PBE0 run on MgBeZn2O4 (I-42m) finished: computed E_g (direct) = 4.683 eV, Hill shear modulus = 63.98 GPa, isotropic Young's modulus in the Voigt–Reuss–Hill (VRH) scheme = 169.0 GPa, elastic stiffness c11 = 211.9 GPa, elastic stiffness c12 = 128.8 GPa, elastic stiffness c13 = 135.4 GPa
PBEsol run on Au2HgSiS2Se2 (C2) finished: computed E_g (direct) = 1.317 eV
PBEsol run on gallium(III) oxide (Ga2O3) (C2/m) finished: computed E_g (direct) = 1.353 eV; vs observed: Ga2O3 (β, C2/m): smallest direct gap = 4.9 eV (ARPES)
GW (G0W0@r2SCAN) run on MgZn2Se3 (P-4m2) finished: computed E_g (direct) = 3.052 eV